Computed values

eta-Co3W3C; r²SCAN; enthalpy of formation: 0.04 eV atom⁻¹
AlGa2InS6 (C2/c); r²SCAN shifted to the HSE06 gap; computed optical absorption onset relative to Eg: 0.20 eV; direct absorption edge (α = 10 μm⁻¹): 3.78 eV; direct contribution to the absorption coefficient at 589 nm: 0.00 per μm; ideal solar cell efficiency η (thickness L = 0.5 μm, direct absorption): 12.6 %
GaZrS (P4/nmm); r²SCAN; volume-normalised absorption cross-section of a small spherical particle in water over 400–700 nm: 14 μm²/μm³; volume-normalised absorption cross-section of a small spherical particle in water over 700–1350 nm: 7.9 μm²/μm³
LiBH4·H2O (P21/c); HSE06; computed minimum direct energy gap: 8.03 eV; bandgap calculated with spin–orbit coupling (SOC): 7.96 eV
Ba2SrSbN (P4/mmm); r²SCAN+rVV10; C11: 93.8 GPa; C12: 16.2 GPa; C13: 23.4 GPa; C33: 94.5 GPa; C44: 35.8 GPa; C66: 23.0 GPa
C6N4S2Cl2 (P21/c); r²SCAN+rVV10; E_hull: 260 meV atom⁻¹; atomization energy per atom: 5.13 eV atom⁻¹; theoretical density: 2.09 g cm⁻³
PtCu2Y2Ba3O10 (C2/m); r²SCAN; valence-band separation Ev1 − Ev2 within the VBM spin channel: 0.11 eV
AlRh3Ca2 (R-3m); r²SCAN; EFG tensor eigenvalue Vzz for Ca: 0.53 ×10²¹ V/m²; Ca-site field-gradient asymmetry parameter: 0.00; Ca quadrupolar coupling magnitude: 0.527 MHz; highest NQR transition frequency for Ca: 0.113 MHz; EFG tensor eigenvalue Vzz for Rh: -8.90 ×10²¹ V/m²; Rh-site field-gradient asymmetry parameter: 0.44